Simulation summary

Q: What does r2SCAN+rVV10 give for the etch step (*Si)2(*SiF)Si• + HBr(g) → (*Si)2(*SiF)SiBr + H(g) (the dangling bond taking Br from HBr) on Si(100) 2×1 with both atoms of every dimer bearing one F (cell area 1.18 nm²) (remark: not checked against measurements)?
A: The adsorption energy before reaction (negative if bound) is -0.30 eV, the reaction energy (from the separated reactants to the separated products) is 0.33 eV, the reaction energy (from the separated reactants to the adsorbed products, before desorption) is 0.29 eV and the desorption energy of the gaseous product is 0.04 eV.